DFT results

Calculations on a (010)-oriented surface of Y5TiN6 (C2/m) (15.1 Å film) with DFT-LDA yield an electron work function of 2.64 eV.
With GAM, we obtain for a (100)-oriented surface of Ca2CdAs2 (Cmc21) (8.6 Å film) an E_vac − E_CBM of 3.45 eV.
With DFT (PBEsol), we obtain for a (11-20)-oriented surface of CoAuIn3 (P3m1) (6.7 Å film) a near-Fermi-level density of states (DOS, window half-width ≈ 0.2 eV) of 0.640 states/eV per atom.
With HSE06 hybrid DFT, we obtain for the point defect As_Ga× (site 1 of 6) in InGa6P2As5 (Cm) (28-atom cell) a theoretical E_LUMO − E_HOMO of 0.497 eV.
Calculations on the point defect Au_Pd in Zr2PdAl3 (P63/mmc) (1 in 6) with DFT (PBEsol) yield a near-Fermi-level density of states (DOS, window half-width ≈ 0.4 eV) of 0.822 states/eV per atom.
Calculations on Au substituting for Pt in Pt2B (P63/mmc) (1 in 16) with WC yield a near-Fermi-level density of states (DOS, window half-width ≈ 0.4 eV) of 0.474 states/eV per atom.
Calculations on the point defect Si_Ge× (site 3 of 5) in ordered Sn0.4Si0.1Ge0.5 (Cm) (30-atom cell, from the pure elements) with r2SCAN meta-GGA yield an energy of formation of 0.17 eV.
With HSE06 hybrid DFT, we obtain for the point defect Bi_Ta in a sheet of Hf2TaSSe5 (1 in 5) an electron work function of 5.05 eV.
Calculations on a (10-10)-oriented surface of Sc3MnAl3Si2 (P-62m) (22.8 Å film) with r2SCAN meta-GGA (remark: not the ground state) yield a theoretical energy band gap of 0.00 eV.
With r²SCAN+rVV10, we obtain for a neutral W-on-Mo antisite in WTiMo2Te8 (P-6m2) (48-atom cell) a near-Fermi-level density of states (DOS, window half-width ≈ 0.4 eV) of 0.239 states/eV per atom.
With r2SCAN meta-GGA, we obtain for a (110)-oriented surface of TaPt (P4/nmm) (9.4 Å film) a surface energy γ of 2.18 J m-2.
With SevenNet-0+D3(BJ) (machine-learned potential), we obtain for Zn substituting for Ag in AuAgF5 (C2/c) (1 in 4) a substitutional energy of -3.23 eV.